Calculations on a Hf atom (in Cl2Hf; bonded to 2 Cl, and to 3 N of the surface) of reacted HfCl4 (split into Cl2Hf (on N and Si) and 2 × Cl (on Si)) on pristine β-Si3N4(10-10) (0.76 nm⁻² coverage) with r2SCAN on r2SCAN+rVV10 geometries (remark: other products may be lower; less sure, as electrons probably drifted into a level that the hole pulls down) yield a Bader charge of Hf (with the core hole, counting its charge) of 2.30 e and an adsorbate's gain of Bader electrons with the core hole (which overstates the charge transfer) of 0.69. With harmonic transition-state theory on RPBE//rev-vdW-DF2, we obtain for transfer of one H atom from adsorbed cyclo[CH(SiH2)CHCHCHCH] to the surface, giving cyclo[CH(SiH)CHCHCHCH]*, on the silicon-terminated (10-12) facet of NbSi2 a log10 of the forward rate constant in s⁻¹ (200 °C) of 5.7, a log10 of the forward rate constant in s⁻¹ (300 °C) of 7.0, a log10 of the forward rate constant in s⁻¹ (400 °C) of 8.0 and a log10 of the backward rate constant in s⁻¹ (300 °C, per site at unit coverages) of 5.6. With ωB97M-V//r2SCAN+rVV10, we obtain for an inhibitor layer of HCOOH (bound by HCOOH + OH* → CHO2* + H2O) on amorphous Al2O3 surface with an OH density of 7.2 nm⁻² (1.11 nm² surface unit cell) (remark: r2SCAN+rVV10 missed its lab check on layers' densities and losses; one patch of a glass that a learned potential made; sensitive to the site; the slab has a lower form) a reaction energy per added molecule (from 0 to 0.9 per nm²) of -0.72 eV, a reaction energy per added molecule (from 0.9 to 1.8 per nm²) of -0.76 eV, a reaction energy per added molecule (from 1.8 to 2.7 per nm²) of -0.11 eV, a reaction energy per added molecule (from 2.7 to 3.6 per nm²) of -0.37 eV, a reaction energy per added molecule (from 3.6 to 4.5 per nm²) of -0.10 eV and a reaction energy per added molecule (from 4.5 to 5.4 per nm²) of 0.33 eV. Calculations on a Ru atom (bonded to 4 O) of intact adsorbed RuO4 on H/Si(111) (1 ML, one H on each top Si) (0.87 nm⁻² coverage) with r2SCAN on r2SCAN+rVV10 geometries (remark: at best metastable, as a reacted form is lower; a bond of the surface opens) yield a Bader charge of Ru (ground state) of 1.87 e. With r2SCAN+rVV10, we obtain for a surface O atom (bonded to 3 Ru, and to Ru of the adsorbate; 0.1 Å above the adsorbate-free surface's top heavy atom) beside the adsorbed product of the step Ru(EtCp)2 → Ru(EtCp)* + EtCp* on (2×2)-O_hcp/Ru(0001) at θ_O = 0.25 (0.99 nm⁻² coverage) (remark: the product may have lower forms) a shortest bond length O-Ru of 1.99 Å, a longest bond length O-Ru of 2.13 Å and a bond length O-Ru (to the adsorbate) of 2.28 Å. Calculations on SrPtSi [P213, No. 198] (r2SCAN-optimized geometry) with LAK yield a mean Fermi velocity of 6.31 ×10⁵ m/s. Calculations on an antiparallel bilayer of boron phosphide on WS2 with its upper layer shifted 5/12 of the cell's long diagonal from AbA Ac stacking (sites lettered from the bottom, anions in capitals, strained to a common lattice, AbA Ba is at 1/3) with r2SCAN+rVV10 (remark: not checked against measurements) yield an energy relative to AbA Ba stacking of 0.08 meV per unit cell, an interlayer spacing between the facing atomic planes of 3.560 Å and an electrostatic potential step (vacuum above minus below) of 80.9 mV. With r2SCAN, we obtain for an O atom (bonded to 1 In, 1 Ga and 2 Zn; 2.90 Å from the defect) at interstitial H (charge +1; as a hydroxyl; nearest metals Zn at 2.3 Å, Zn at 2.4 Å, Zn at 2.5 Å, In at 2.5 Å and In at 2.7 Å) in amorphous InGaZnO4 (remark: not checked against measurements; a learned potential made the glass; without the cell's charged background, about 0.2 eV higher per unit of positive charge; with the core hole its sign may differ) an initial-state O 1s binding-energy shift (relative to its element's mean in the defect-free film) of 0.12 eV and an initial-state O 1s binding-energy shift (relative to the same atom without the defect) of 0.11 eV. Calculations on the gas-phase dissociation Sb2⁺ → Sb⁺ + Sb (parent molecule: diantimony) with ωB97M-V//ωB97X-D3(BJ) (remark: not checked against measurements; an atom's spin-orbit lowering may be too small) yield a dissociation energy at 0 K of 2.87 eV. With harmonic transition-state theory on optB88-vdW//rev-vdW-DF2, we obtain for the reaction AlH(N(CH3)2)* → AlH* + N(CH3)2* on Al-terminated Al3Ti(110) (remark: the same calculation in rev-vdW-DF2 missed its lab check on barriers) a log10 of the forward rate constant in s⁻¹ (200 °C) of 4.7, a log10 of the forward rate constant in s⁻¹ (300 °C) of 6.3, a log10 of the forward rate constant in s⁻¹ (400 °C) of 7.3 and a log10 of the backward rate constant in s⁻¹ (300 °C, per site at unit coverages) of 8.5. With ωB97M-V//r2SCAN+rVV10, we obtain for the reaction O-H* + Hf(MeCp)2Me2 → O-Hf(MeCp)2Me* + CH4 (Hf(MeCp)2Me2 = dimethylbis(methylcyclopentadienyl)hafnium) on amorphous WO3 with 4.1 × 10¹⁴ OH/cm² (model of W native oxide) (1.46 nm² surface unit cell) (remark: r2SCAN+rVV10 missed its lab check on barriers; one patch of a glass that a learned potential made) a transition-state energy (relative to the separated reactants) of -0.65 eV. With r2SCAN, we obtain for a H interstitial neighboring Zr-site Si in monoclinic ZrO2 (charge +1, C1 symmetry, local vibrational mode: the 6th highest of 6, a bend or wag of H across its bond to O) (remark: may lie within the host's longitudinal optical band) a share of the mode's kinetic energy (on the defect's H) of 0.81 and a share of the mode's kinetic energy (on an O 0.99 Å from the defect's H) of 0.10.